Relaxed structures from a DFT study of Ga on Al's site near the interface of amorphous Al2O3 on amorphous InGa3Zn2O8

They can include metastable forms and reference structures, such as a clean host or a free molecule. Learned potentials proposed many of the starting structures, and made any amorphous part.

A periodic cell (Al103Ga61In20O316Zn40, charge +1, net moment 1 μB), relaxed in HSE06:
540
Lattice="11 11 0 -11 11 0 0 0 25.3497" pbc="T T T"
Ga -2.658 3.891 0.204
O -3.158 9.349 0.223
O 7.973 9.479 0.178
Ga -2.6 14.92 0.221
O 0.247 9.889 0.27
O 0.317 20.907 0.271
In 2.479 3.837 0.377
O 5.556 7.035 0.437
In 2.533 14.9 0.398
O -5.405 7.178 0.694
Zn -3.499 11.283 0.689
Zn -7.393 11.669 0.671
Zn 3.575 11.691 0.671
Zn 7.66 11.418 0.761
Ga -1.448 9.073 0.933
Ga -5.53 16.085 0.943
Ga -1.358 20.1 0.922
Ga 3.268 7.247 1.012
Ga 5.54 16.238 0.959
Ga 3.455 18.327 0.985
O 3.627 5.411 1.123
O -2.042 16.488 1.129
O 3.683 16.458 1.14
O -2.107 5.441 1.162
In -0.093 6.162 1.233
O 1.428 7.701 1.201
O -5.238 14.143 1.195
O 5.787 14.205 1.206
In -0.012 17.185 1.236
O 1.523 18.712 1.182
O -2.047 2.81 1.593
O -2.009 13.857 1.607
O 0.344 0.999 1.731
Zn -0.1 2.874 1.666
O -7.704 10.12 1.75
O 0.332 11.969 1.733
O -8.026 13.29 1.673
O 2.952 13.309 1.677
Zn -0.056 13.866 1.659
O 3.258 10.131 1.751
Zn -9.54 9.675 1.894
Zn 1.406 9.76 1.881
O -2.04 10.534 2.143
O 9.008 10.549 2.156
O -4.738 11.341 2.197
O 6.31 11.372 2.176
O -1.167 7.782 2.329
O 0.728 15.48 2.347
O -1.134 18.808 2.326
O 0.688 4.479 2.355
Ga -4.963 13.079 2.633
Ga 6.036 13.106 2.617
O 3.93 7.772 2.69
O -5.063 16.531 2.729
Zn -2.715 17.436 2.719
O -5.016 5.527 2.796
Zn -2.741 6.402 2.779
O -7.074 7.818 2.759
O 7.152 8.025 2.839
O -3.773 8.005 3.106
Ga -0.739 11.387 3.138
Ga 10.316 11.388 3.148
Zn -2.335 3.678 3.258
Ga -5.402 7.297 3.349
Zn -2.322 14.695 3.272
Ga 5.588 7.292 3.352
In 7.29 9.996 3.434
Ga -7.152 9.883 3.467
Ga 3.842 9.902 3.451
In -3.725 10.007 3.481
Ga -8.18 13.021 3.456
Ga 2.817 13.029 3.463
O 0.353 9.841 3.594
O 0.387 20.837 3.591
O 0.92 6.732 3.9
O -6.353 13.547 3.859
O -3.717 13.457 3.927
O 4.645 13.546 3.857
O 7.276 13.453 3.937
Zn -6.241 15.584 3.904
Zn 4.763 15.585 3.909
O 0.94 17.735 3.886
Ga -0.32 8.082 3.955
Ga -0.291 19.086 3.962
Ga 1.241 4.821 4.081
O -8.139 11.362 4.143
Ga 1.254 15.824 4.078
O 2.869 11.368 4.152
O -0.993 1.816 4.306
O -2.318 5.231 4.305
Zn 2.769 7.143 4.263
O 5.425 9.7 4.343
O -1.003 12.841 4.285
O -2.371 16.281 4.276
Zn 2.793 18.141 4.298
O -5.588 9.751 4.404
O 1.766 2.971 4.572
O 3.091 5.237 4.649
O 1.75 13.963 4.581
O 3.091 16.216 4.665
O -2.387 10.683 4.949
O 8.591 10.654 4.942
O -8.052 8.92 5.021
O 2.971 8.911 4.977
Zn -9.401 10.343 5.133
Zn 1.594 10.326 5.111
O -5.879 7.217 5.167
O 5.185 7.208 5.159
Ga -2.707 12.527 5.208
Ga 8.288 12.505 5.202
O -0.992 8.031 5.633
Ga -5.542 13.463 5.572
Ga 5.464 13.457 5.567
O -5.114 15.268 5.604
O 5.891 15.262 5.623
O -0.999 19.021 5.622
O 0.506 4.696 5.823
O 0.503 15.706 5.814
Zn -0.329 2.913 5.889
Zn -0.312 13.913 5.873
Ga -6.405 8.847 5.981
Ga 4.615 8.837 5.958
O 6.62 12.146 6.098
O -4.376 12.162 6.104
In -3.205 4.971 6.206
In -3.214 15.992 6.197
Zn 4.777 5.853 6.422
Zn 4.794 16.854 6.43
O -2.273 2.846 6.497
In 2.412 3.859 6.528
O -2.267 13.87 6.49
In 2.421 14.873 6.523
Zn -0.267 6.345 6.583
Zn -0.266 17.345 6.588
In -1.902 9.58 6.706
In 9.101 9.575 6.704
O 0.593 10.3 6.702
O -6.968 13.453 6.747
O 4.032 13.451 6.739
O 0.566 21.299 6.704
O -6.48 10.444 6.994
O 4.528 10.433 6.961
O -3.92 9.185 7.237
O 7.078 9.17 7.22
Ga -4.711 10.826 7.373
Ga 6.295 10.816 7.376
O 0.943 2.474 7.457
O -1.825 5.718 7.461
O 1.301 7.08 7.484
O 0.947 13.487 7.454
O -1.833 16.731 7.458
O 1.306 18.076 7.486
O 3.587 5.096 7.729
O -4.701 6.01 7.666
O 3.6 16.097 7.738
O -4.71 16.999 7.654
O 4.215 8.04 7.756
O -6.792 8.052 7.791
Ga 0.844 8.771 7.803
Zn -9.522 11.598 7.797
Zn 1.491 11.617 7.771
Ga 0.844 19.766 7.8
O -2.133 11.274 8.076
O 8.849 11.258 8.086
Ga 4.433 12.931 8.448
O -0.9 8.883 8.492
Ga -6.566 12.928 8.455
In -2.961 13.219 8.481
In 8.036 13.215 8.487
O -0.903 19.862 8.482
Ga 3.855 9.782 8.643
Zn 2.856 6.705 8.694
Ga -7.147 9.791 8.675
O -4.881 12.172 8.693
O 6.115 12.171 8.688
Zn 2.864 17.706 8.7
In -4.833 7.828 8.787
In 6.169 7.821 8.771
O -8.973 9.544 8.92
O 2.043 9.514 8.929
O -7.855 11.746 8.901
O 3.149 11.733 8.876
Ga -5.543 15.834 8.963
Ga 5.456 15.837 8.964
O -3.876 3.99 9.08
O -3.875 14.99 9.082
Ga 0.367 2.75 9.233
Zn -2.221 5.133 9.237
Ga 0.369 13.749 9.232
Zn -2.217 16.127 9.23
O -1.358 3.217 9.527
O -1.355 14.217 9.525
O -5.53 9.705 9.633
O 5.473 9.706 9.601
O 0.256 0.879 9.706
O 0.265 11.878 9.699
O -6.515 14.31 9.653
O 4.485 14.306 9.652
O 1.611 3.964 9.842
Ga -1.395 10.937 9.78
Ga 9.595 10.94 9.787
O 1.611 14.967 9.842
Ga -1.511 7.926 9.937
Ga -1.517 18.919 9.929
O -6.138 6.301 9.975
O 4.859 6.303 9.964
O -3.225 7.32 9.977
O -3.231 18.316 9.972
O -0.935 6.249 10.355
Zn -9.069 11.071 10.391
Zn 1.939 11.058 10.373
O -0.942 17.243 10.358
O 2.113 6.928 10.634
Zn -4.706 11.244 10.568
Zn 6.287 11.243 10.558
O -2.78 12.003 10.559
O 8.215 12.008 10.564
O 2.106 17.932 10.633
Ga 3.082 3.36 10.836
Ga 3.083 14.364 10.834
O -1.203 9.486 11.003
O -1.208 20.481 10.995
In 0.738 5.428 11.169
In 0.736 16.426 11.168
O -8.021 9.811 11.357
O 2.986 9.812 11.357
O -8.554 12.773 11.546
O 2.447 12.772 11.533
In -1.861 2.59 11.669
In -1.865 13.582 11.669
Zn -3.155 17.307 11.747
Zn -3.155 6.316 11.754
Ga 4.447 6.366 11.767
Ga 4.449 17.371 11.777
Ga 2.209 8.289 11.91
Ga 2.207 19.286 11.915
O -0.026 3.552 11.987
O 3.569 4.671 12.049
O -0.024 14.54 11.987
O 3.567 15.674 12.049
O -5.668 12.022 12.076
O 5.335 12.024 12.068
O -2.781 4.458 12.158
O -2.78 15.452 12.159
O -4.914 6.916 12.422
O 6.085 6.908 12.415
Zn 3.695 11.158 12.544
Zn -7.3 11.143 12.558
O -0.682 1.108 12.842
Ga 1.101 1.559 12.847
O -0.688 12.101 12.84
Ga 1.094 12.564 12.829
Ga -1.136 20.096 12.849
Ga -1.132 9.104 12.859
O 3.506 7.463 12.982
O -2.49 7.85 12.967
O 0.643 8.326 13.004
O 3.503 18.467 12.991
O -2.491 18.841 12.96
O 0.638 19.321 13.003
O 0.628 5.65 13.285
O 0.623 16.643 13.282
Ga -4.801 12.858 13.424
Ga 6.203 12.862 13.413
Ga 6.754 8.24 13.544
O -9.005 11.084 13.544
O 1.991 11.09 13.528
Ga -4.245 8.246 13.555
O -2.957 13.108 13.622
O 8.046 13.111 13.619
Al 0.069 4.059 13.702
O -4.991 14.668 13.687
O 6.01 14.669 13.685
Al 0.067 15.052 13.703
Al -3.162 4.089 13.843
Zn 4.136 4.144 13.783
O -4.422 10.039 13.795
O 6.584 10.033 13.786
Al -3.163 15.084 13.844
Zn 4.138 15.15 13.781
O 1.308 2.871 14.084
O 1.309 13.865 14.078
Al 0.721 7.056 14.284
Al 0.718 18.049 14.28
O -1.26 10.027 14.444
O 9.731 10.028 14.428
O -1.438 4.03 14.608
Ga -1.536 11.945 14.591
Ga 9.467 11.952 14.588
O -1.44 15.026 14.61
O -3.475 5.606 14.803
Al -7.24 7.498 14.839
Al 3.764 7.493 14.82
O -3.476 16.601 14.805
O 4.237 5.709 15.031
O 4.236 16.71 15.032
O -5.199 7.618 15.104
O 5.8 7.613 15.097
O -7.604 9.303 15.098
O 3.401 9.299 15.082
O -5.465 12.361 15.13
O 5.544 12.361 15.119
Al -8.96 10.482 15.175
Al 2.042 10.48 15.151
O 2.118 6.785 15.265
O -0.643 7.284 15.338
Al -4.499 10.845 15.33
Al 6.51 10.845 15.317
O 2.111 17.777 15.264
O -0.648 18.282 15.332
O 3.33 3.436 15.513
O 3.331 14.432 15.505
Al -5.092 5.798 15.636
Al -5.092 16.789 15.634
Al -2.204 6.5 15.748
Al -2.206 17.494 15.752
O -0.427 1.91 15.897
Al 1.486 2.525 15.858
Al 2.589 5.132 15.897
O -2.905 11.378 15.914
O 8.101 11.378 15.912
O -0.425 12.904 15.891
Al 1.486 13.514 15.85
Al 2.587 16.124 15.892
Al -1.017 19.999 15.927
Al -1.007 8.998 15.952
O 0.726 9.653 16.038
O 2.334 11.962 16.047
O 0.702 20.665 16.05
O 0.896 4.288 16.128
O -2.692 8.226 16.094
O -8.672 11.974 16.055
O 0.892 15.278 16.123
O -2.694 19.223 16.095
Al -6.171 13.7 16.18
Al 4.839 13.705 16.165
Al -1.109 3.576 16.402
Al -1.111 14.567 16.402
O -5.223 9.807 16.529
O 5.784 9.81 16.517
O -5.13 15.125 16.49
O 5.873 15.132 16.486
Al -4.361 8.222 16.744
Al 6.63 8.217 16.733
Al -6.889 9.364 16.739
Al 4.118 9.364 16.714
O -1.938 5.187 16.939
O -1.943 16.18 16.944
O -2.826 2.878 16.953
O -6.896 7.651 17
O 4.124 7.659 17.015
O -2.823 13.873 16.96
O -4.237 6.382 17.177
O -4.241 17.377 17.178
Al -3.604 4.425 17.362
Al -3.608 15.414 17.368
Al -2.931 12.213 17.481
Al 8.072 12.22 17.475
O 2.727 5.324 17.635
O -8.053 10.204 17.634
O 2.977 10.201 17.64
O 2.715 16.313 17.631
O -6.603 12.949 17.675
O 4.408 12.949 17.656
O 1.638 2.54 17.818
Al 1.222 9.62 17.766
O 1.64 13.526 17.808
Al 1.196 20.626 17.785
Al -8.231 12.03 17.927
Al 2.783 12.028 17.914
O -0.712 9.112 18.092
O -0.719 20.119 18.132
O -0.602 3.467 18.224
Al 1.278 4.352 18.24
Al 2.974 6.992 18.168
O 1.506 7.964 18.244
O -0.593 14.46 18.223
Al 1.258 15.346 18.229
Al 2.953 17.986 18.152
O 1.491 18.96 18.233
O -4.363 11.632 18.334
O 6.64 11.625 18.328
O -4.061 8.543 18.47
O 6.928 8.543 18.458
O -1.528 11.812 18.48
O 9.453 11.818 18.501
Al 0.021 1.813 18.564
O 0.223 5.738 18.591
O -10.02 11.21 18.602
O 0.999 11.187 18.605
Al 0.035 12.8 18.558
O 0.209 16.742 18.578
Al -3.647 6.842 18.932
Al -3.656 17.843 18.926
Al -1.431 5.065 18.954
Al -0.144 7.439 18.953
Al -1.435 16.063 18.951
Al -0.157 18.44 18.953
O -3.395 4.793 19.082
O -1.902 6.873 19.085
O -3.405 15.78 19.091
O -1.915 17.867 19.084
Al -5.772 12.556 19.219
Al 5.241 12.57 19.201
Al -1.428 10.245 19.334
Al -4.52 10.074 19.389
Al 6.482 10.08 19.358
Al 9.548 10.249 19.359
O -6.18 9.368 19.64
O 4.856 9.358 19.714
O -7.5 11.924 19.674
O 3.513 11.942 19.66
O 3.569 6.826 19.802
O 3.567 17.817 19.777
O 1.998 4.258 20.044
O 1.951 15.258 20.034
O -4.936 6.453 20.093
O 6.07 6.456 20.105
O 6.067 13.923 20.115
O 8.042 10.045 20.234
O -2.926 10.083 20.214
O -4.985 13.94 20.156
O 0.568 1.898 20.275
O 0.574 12.871 20.27
Al 1.095 11.126 20.486
Al -9.929 11.152 20.484
Al -4.743 15.719 20.528
Al 6.24 15.711 20.509
Al -5.996 7.842 20.626
O -8.823 9.736 20.583
O 2.243 9.733 20.631
O -5.162 11.479 20.622
O 5.822 11.482 20.623
O -1.126 4.71 20.68
O 0.287 7.5 20.675
Al 5.017 7.836 20.676
Al -7.149 10.448 20.67
Al 3.903 10.509 20.682
O -1.131 15.704 20.675
O 0.28 18.49 20.673
Al 3.027 5.505 20.815
O -0.45 10.295 20.767
Al 3.031 16.485 20.778
O -0.481 21.342 20.79
Al 1.412 3.06 21.221
Al 1.406 14.042 21.212
O 4.455 15.588 21.36
O 4.476 4.691 21.488
Al 0.132 5.831 21.523
Al 1.827 8.132 21.544
Al -4.337 12.833 21.477
Al 6.669 12.844 21.464
Al 0.162 16.808 21.507
Al 1.819 19.14 21.52
O -4.661 8.613 21.595
O 6.346 8.526 21.727
O 1.883 6.245 21.927
O 3.703 8.119 21.948
O -7.318 8.23 21.871
Al -3.292 9.579 21.873
Al 7.694 9.558 21.904
O 1.911 17.247 21.904
O -3.732 4.873 22.024
O -2.665 13.356 21.978
O 8.341 13.351 21.968
Al -2.045 4.22 22.138
Al -2.026 15.213 22.143
O -3.724 15.895 22.054
O 2.768 13.44 22.239
O -8.218 13.46 22.245
O -9.889 11.386 22.283
O 1.098 11.373 22.282
O 0.516 3.99 22.387
O 0.515 14.976 22.38
O -6.991 10.938 22.466
O 4.009 10.943 22.488
Al -0.284 10.16 22.583
Al 4.211 14.386 22.636
Al -0.276 21.181 22.596
O -1.817 9.051 22.711
Al -6.776 14.388 22.665
O -1.8 20.065 22.72
O -1.126 6.031 22.769
O -3.796 11.096 22.846
O 5.699 13.44 22.831
O -5.289 13.451 22.847
O -1.073 17.022 22.768
O 7.206 11.101 22.856
O 0.894 8.806 23.043
Al -8.419 11.831 23.028
Al 2.56 11.823 23.041
O 0.9 19.812 23.033
Al -4.361 5.763 23.427
O -5.924 6.4 23.395
Al 8.531 12.362 23.45
Al -1.687 7.469 23.534
Al -6.712 7.916 23.465
Al -5.529 10.795 23.494
Al 5.474 10.902 23.526
Al -2.477 12.348 23.454
Al -4.277 16.751 23.497
Al -1.587 18.48 23.515
Al 4.268 8.021 23.569
O 5.125 6.466 23.696
O -1.679 3.776 23.933
O -0.975 11.47 23.86
O 10.039 11.494 23.88
O -1.67 14.78 23.935
O -3.354 7.101 24.024
O -3.25 18.083 24.003
Al 0.079 3.993 24.05
O -5.544 9.143 24.128
Al 0.099 14.975 24.052
O 5.41 9.251 24.191
O -6.874 14.498 24.427
O 4.101 14.51 24.395
O 2.971 19.02 24.634
O 2.914 8.02 24.681
O -8.828 11.593 24.689
O 2.139 11.552 24.695
Al -5.214 13.561 24.75
O -4.329 4.574 24.809
Al 1.073 8.386 24.789
O 7.586 12.943 24.847
Al 5.753 13.637 24.762
O -4.293 15.541 24.835
Al 1.153 19.387 24.775
O -5.812 11.842 24.889
O 5.147 11.928 24.91
O -3.407 12.894 24.867
O 0.951 5.166 25.016
O -0.698 7.696 24.992
Al -4.361 8.182 25.041
Ga 6.741 8.268 25.025
O 0.979 16.147 25.01
O -0.625 18.71 24.991
O 0.571 2.62 25.068
O 0.548 13.594 25.063
Al 0.461 0.766 25.214
Al 0.423 11.752 25.201
